PbGeTe2 (space group R3m) by r2SCAN+rVV10 => static dielectric constant 192
PbLaSn$_2$SiP$_3$S$_{12}$ (space group P1) by r²SCAN => formation energy -0.8 eV/atom